Simulation summary

1. dimer-reconstructed Si(100)-(2×1) surface with each dimer atom capped by one Cl, etch step (*Si)SiCl3 + HCl(g) → *SiH + SiCl4(g) (HCl breaking the last Si-Si back bond; once the site has reacted with 2 Cl2; Ge in place of one of the site's Si neighbours), surface unit cell of 1.18 nm²: r²SCAN+rVV10 (remark: this method missed its lab check on barriers; a barrierless path may exist; a higher saddle may lie on the way; a lower path may exist; includes the strain of a crowded layer; other bonds change too; the saddle covers only a later part of the step; the saddle covers only part of the step) reverse activation energy from the adsorbed products 3.19 eV